## hydroxylated monoclinic HfO2(-111), with 2.3 terminal OH and 2.3 bridging OH per nm², after replacing 3.1 OH per nm² by F, 1.31 nm² cell
r2SCAN+rVV10 results
highest occupied state of the slab's upper half relative to the vacuum level: -7.55 eV
LUMO level of the upper half of the slab relative to vacuum: -2.67 eV

## rearranged OH-terminated amorphous SiO$_{2}$ with 2.8 OH/nm² replaced by F, 1.45 nm² cell
HSE06//r2SCAN+rVV10 results
remark: one patch of a glass that a learned potential made
highest occupied state of the slab's upper half relative to the vacuum level: -9.65 eV
LUMO level of the upper half of the slab relative to vacuum: -2.01 eV

## (0001) surface of β-Si$_{3}$N$_{4}$ bearing 6.0 NH$_{2}$ and 6.0 NH per nm², after 6.0 NH$_{2}$ per nm² were replaced by Br, 1.50 nm² cell
r2SCAN+rVV10 results
highest occupied state of the slab's upper half relative to the vacuum level: -6.43 eV
LUMO level of the upper half of the slab relative to vacuum: -1.38 eV

## AlN(10-10), with one NH2 on each top Al and one H on each top N, after adsorbing 8.6 HF per nm², 0.93 nm² cell
r2SCAN+rVV10 results
remark: a rebuilt layer, which a real surface needn't reach
highest occupied state of the slab's upper half relative to the vacuum level: -5.23 eV
LUMO level of the upper half of the slab relative to vacuum: -0.70 eV